Simulation summary

At the DD-RSH-CAM level, Cs2Li2ZrSe4 (C222, no. 21) shows a theoretical direct gap E_g,dir of 4.494 eV.
According to hybrid DFT (HSE06), Sn2Ge2SeTe3 (Pm, no. 6) (uniaxial [010] strain of -1.6%) has a theoretical band gap of 0.72 eV.
According to DFT (r2SCAN), tantalum digermanide (Pnma, no. 62) (uniaxial [100] strain of +1%) has an a-axis length of 6.549 Å, a unit-cell parameter b of 3.472 Å, a unit-cell edge length c of 8.928 Å, a crystal density of 10.67 g/cc, a mean nearest-neighbor separation of 2.634 Å and a shortest Ta–X distance (X in the first shell) of 2.656 Å. Measurements on unstrained TaGe2 (CrSi2 type, P6222) find a density of 11.28 g/cm³ (pycnometric).
According to r²SCAN+rVV10, Pb2Si2CGe3 (Cmm2, no. 35) (remark: doubtful: it includes the strain energy of another functional's geometry) has an E_form of 0.45 eV/atom.
At the hybrid DFT (HSE06) level, MgCd3ZnS3Se2 (P1, no. 1) (P1-ordered, unlike-pair fraction 47%) shows a theoretical band gap of 2.16 eV.
According to vdW-DF3-opt2, SrCa2N2 (P-3m1, no. 164) (remark: without LO-TO splitting) has a maximum zone-center phonon frequency (no LO-TO splitting) of 394 cm^-1.
At the PET-OMat-S (machine-learned potential) level, AlInB8P6Sb4 (Pm, no. 6) (uniaxial [010] strain of -2%) shows a strain energy of 3.840 meV atom⁻¹ and an axial stress under uniaxial loading (tensile positive) of -3.697 GPa.
According to DFT-PBEsol, Mn3Ru4Zn (R-3m, no. 166) has a theoretical band gap of 0.00 eV.